First-principles data

| Formula | Space group | Case | Functional | Result |
|---|---|---|---|---|
| barium palladium selenide (BaPdSe) | Cmcm | - | r2SCANh | magnetic moment per atom 0.0 μ_B/atom |
| strontium telluride (SrTe) | F-43m | - | r2SCAN | ΔHf -1.7 eV per atom |
| Tl2CuTaTe4 | C2/c | (100) surface | r2SCAN+rVV10 | ionisation energy 4.6 eV |
| strontium scandium oxide (SrSc3O5) | Cmcm | (1 3 2) slab | r2SCAN | γ_surf 1.1 J/m2 |
| magnesium beryllium carbide (MgBeC) | P4/nmm | H at an interstitial site | r2SCAN+rVV10, against HSE06's band edges | donor level below the CBM 1.26 eV; acceptor transition level relative to the valence band maximum 0.92 eV; distance of the deepest charge transition level from the closer band edge 0.92 eV; E_f(H_i⁺, EF = E_VBM) 1.26 eV |
| GeBr2 | Pnma | - | DD-r2SCANH with spin-orbit coupling | bandgap difference (lowest direct − fundamental, DD-r2SCANH) 0.03 eV |
| ruthenium silicide (Ru2Si) | Pnma | (2 1 0) slab | r2SCAN | γ_surf 2.3 J/m2 |
| Sb5AsTe3 | P3m1 | - | r2SCAN+rVV10 | ΔHf -0.1 eV per atom |